DFT results

film of BeSr on a-ZrO2
functional: r2SCAN meta-GGA
remark: a learned potential made the glass; this method failed a lab check: effective work function on HfO₂
effective work function: 3.520 eV

AcH2 (111) on top of MgTiO3 (0001)
functional: r²SCAN+rVV10
remark: this method failed a lab check: work of separation
work of separation: 1.63 J/m²

TaN (10-10) [P-6m2] on top of Fe3Al2Si3 (001)
functional: r²SCAN+rVV10
shortest distance across: 1.88 Å
interface dipole: 0.91 eV

Li-terminated LiAlO2 (101)–W (110) interface
functional: r²SCAN+rVV10
remark: this method failed a lab check: a work of adhesion's change between two substrates
work of separation: 1.15 J/m²
work of adhesion (at most twice the metal's surface energy): 1.15 J/m²
contact angle: 135 degrees

Ca2N/1L SnO contact
functional: r²SCAN+rVV10 with HSE06 band edges
remark: the sheet didn't stay whole; this method failed a lab check: a barrier's change between two contacts, against spectra
electron barrier: 1.612 eV
hole barrier: 2.376 eV

Ni (111) on top of Hf (0001)
functional: r²SCAN+rVV10
work of separation: 5.21 J/m²
shortest distance across: 2.40 Å
contact potential: 0.45 eV

TaRu on β-Ga2O3(-201)
functional: r2SCAN meta-GGA
interface energy: -0.51 J/m²

LiYF4 (112)–Mo (110) interface
functional: r²SCAN+rVV10
remark: this method failed a lab check: a work of adhesion's change between two substrates
work of separation: 0.63 J/m²
work of adhesion (at most twice the metal's surface energy): 0.63 J/m²
contact angle: 144 degrees

Sb (01-12)/1L ZrNCl contact
functional: r²SCAN+rVV10 with HSE06 band edges
remark: this method failed a lab check: a barrier's change between two contacts, against spectra
electron barrier: 0.202 eV
hole barrier: 2.679 eV

V2C contact to Ge (111)
functional: r2SCAN meta-GGA
interface energy: 1.44 J/m²

Rh2Sn contact to 3C-SiC (001)
functional: r²SCAN with HSE06 band edges
remark: this method failed its lab check
electron barrier: 0.85 eV
hole barrier: 1.37 eV

Ir2Si (010) on top of Pd3B (001)
functional: r²SCAN+rVV10
work of separation: 3.75 J/m²
shortest distance across: 2.04 Å
contact potential: 0.23 eV

Fm-3m Pb(111) on P-3m1 SrZn2P2(0001)
functional: r²SCAN+rVV10 with HSE06 band edges
remark: this method failed a lab check: a barrier's change between two metals on one substrate
electron barrier: 0.60 eV
hole barrier: 0.85 eV

a-Hf0.7Nb0.3O2.15/1L WS2 interface
functional: r2SCAN meta-GGA
remark: a learned potential made the glass; this method failed its lab check
insulator density: 6.939 g/cm³
insulator's optical permittivity: 4.020

P63/mmc Zr(0001) on P6/mmm AlB2(10-11)
functional: r²SCAN+rVV10
work of separation: 4.05 J/m²
shortest distance across: 2.34 Å
contact potential: -0.08 eV

P-421c Pd4S(100) on P31c Si3N4(10-10)
functional: r²SCAN+rVV10
shortest distance across: 2.00 Å
interface dipole: -0.16 eV

Pt in Ru
functional: r2SCAN meta-GGA
slope of the stacking-fault energy: -18.966 mJ/m² per at.%
stacking-fault energy of the pure metal: 702.062 mJ/m²
volume added per dissolved atom: 1.634 Å³

RuAl(110) on Zr-ended Zr2SnC(0001) (211 MAX structure)
functional: r²SCAN+rVV10
work of separation: 4.52 J/m²
work of adhesion (at most twice the metal's surface energy): 4.52 J/m²
contact angle: 48 degrees
spacing: 2.45 Å

P-3m1 SrZn2P2(0001) on R-3m RbTbS2(0001)
functional: r²SCAN+rVV10 with HSE06 band edges
remark: 4f levels left out
valence offset (film less substrate): -1.08 eV
conduction offset (film less substrate): -2.76 eV

InTaO4 (−111)–Pt (111) interface
functional: r²SCAN+rVV10 with HSE06 band edges
electron barrier: 2.68 eV

ZnAl2O4 (001)–Cr (110) interface
functional: r²SCAN+rVV10 with HSE06 band edges
electron barrier: 1.80 eV

VRh3 (111) on top of SnS2 (0001)
functional: r²SCAN+rVV10
remark: this method failed a lab check: work of separation
work of separation: 2.58 J/m²

Ca (111) on top of InSe (0001) [P6_3/mmc]
functional: r²SCAN+rVV10
shortest distance across: 2.82 Å
interface dipole: -2.50 eV

LaSi2 on GaAs(110)
functional: r2SCAN meta-GGA
interface energy: 0.10 J/m²

K0.5Na0.5TaO3/CaHfO3 grown on SrTiO3(001)
functional: a dielectric-dependent hybrid with spin–orbit coupling
remark: this method failed a lab check: barrier for electrons
electron barrier from the first layer into the second: 2.653 eV

amorphous Al0.8Ta0.2O1.03N0.44 on 4H-SiC
functional: dielectric-dependent PBE0
remark: a learned potential made the glass
calculated insulator gap: 5.107 eV

arsenene on MoSi2N4
functional: r²SCAN+rVV10
binding energy: 15.19 meV/Å²
spacing: 3.52 Å
interface dipole: 0.166 eV

a-Al0.9Mg0.1O1.45/GaN interface
functional: r²SCAN with hybrid band edges
remark: a learned potential made the glass; this method failed a lab check: barrier for electrons
electron barrier: 2.352 eV

CdSnAs2 (110) on top of CuAlTe2 (110)
functional: r²SCAN+rVV10
work of separation: 1.21 J/m²
shortest distance across: 2.35 Å
interface dipole: -0.04 eV

ZnAl2O4 (001)–Pt (111) interface
functional: r²SCAN+rVV10
spacing: 1.75 Å

Os contact to AlSb (001)
functional: r2SCAN meta-GGA
interface energy: 1.45 J/m²

SrSi contact to Si (110), with Ir segregation
functional: r2SCAN meta-GGA
interface energy: 0.11 J/m²